Calculations on bis(2,4-dimethylpentadienyl)ruthenium adsorbed on amorphous SiO2 surface with an OH density of 4.1 nm⁻² (1.45 nm² cell) with transition-state theory on optB88-vdW//r2SCAN+rVV10 (remark: not checked against measurements; one patch of a glass that a learned potential made; the slab has a lower form) yield a Arrhenius activation energy of molecular desorption (250 °C) of 1.37 eV, a log10 of the rate constant of molecular desorption in s⁻¹ (150 °C) of 1.6, a log10 of the rate constant of molecular desorption in s⁻¹ (250 °C) of 4.7, a log10 of the rate constant of molecular desorption in s⁻¹ (350 °C) of 6.8 and a log10 of the rate constant of molecular desorption in s⁻¹ (450 °C) of 8.4.